Calculated properties

Within transition-state theory on optB88-vdW//r2SCAN+rVV10, bis(tert-butylimido)bis(dimethylamido)molybdenum adsorbed on a full inhibitor layer of bis(dimethylamino)dimethylsilane (bound by SiMe2(NMe2)2 + H* → SiC4H12N* + C2H7N; 2.1 per nm²), less one molecule per cell, on OH-terminated amorphous SiO2 (4.1 OH nm⁻²) (1.45 nm² supercell) (remark: not checked against measurements; one patch of a glass that a learned potential made; the reference layer relaxed to a lower form; the slab has a lower form; with estimated vibrations) is found to have an Arrhenius activation energy E_a,des for desorption of the intact molecule, T = 250 °C of 1.16 eV, a log10 of the rate coefficient for molecular desorption in s⁻¹ at 150 °C of 5.9, a log10 of the rate coefficient for molecular desorption in s⁻¹ at 250 °C of 8.6 and a log10 of the rate coefficient for molecular desorption in s⁻¹ at 350 °C of 10.3.